Calculated properties

| Crystal | System | Theory | Remark | Ea(from adsorbed state, 250 °C) in the Arrhenius rate law [eV] | lg(k/s⁻¹) for the reaction starting from the adsorbed state, 250 °C | log10 of the backward rate constant (s⁻¹) at 250 °C | log10 of the reactive sticking coefficient at 250 °C |
|---|---|---|---|---|---|---|---|
| amorphous Si3N4, surface groups: 4.3 NH2/nm² + 4.3 NH/nm² | reaction toluidine → C7H8N* + H* (by N-H scission, opening one of the surface's Si-N bonds; toluidine = p-toluidine), 1.16 nm² supercell, gas pressure 10 Pa | transition-state theory on HSE06-D3(BJ)//r2SCAN+rVV10 | r2SCAN+rVV10 missed its lab check on sticking probabilities; its edge-sharing tetrahedra may be unusually reactive; one patch of a glass that a learned potential made; the slab has a lower form | 1.56 | -3.0 | -6.0 | -12.5 |